{"compound": "rhombohedral ZnK4P2 (11-20)", "space_group": "No. 166", "system": "thickness t = 11.2 Å", "method": "HSE06@PBE", "calculated min. direct gap [eV]": 1.237}
{"compound": "α′-FeCo (110)", "system": "thickness t = 4.0 Å", "method": "DFT-PBE", "total magnetic moment per atom [Bohr magnetons per atom]": 2.26}